According to r²SCAN, LiNiRuGe (P4₂/mmc) has a mean atomic volume of 11.9 Å³ per atom.

At the r²SCAN+U level, Li₃CrF₆ (Pna2₁) shows a mean atomic volume of 9.9 Å³ per atom.